Ga3Ba2Ge5 (P-4m2); DFT-r2SCAN; elastic stiffness C11: 88.8 GPa; elastic stiffness C12: 58.3 GPa; elastic stiffness C13: 24.1 GPa; elastic stiffness C33: 102 GPa; elastic stiffness C44: 30.2 GPa; elastic stiffness C66: 21.6 GPa
Cu3LaS3 (P-31m); DFT-r2SCAN; elastic stiffness C11: 137 GPa; elastic stiffness C12: 53.6 GPa; elastic stiffness C13: 50.2 GPa; elastic stiffness C33: 150 GPa; elastic stiffness C44: 23.9 GPa; elastic stiffness C15: -10.3 GPa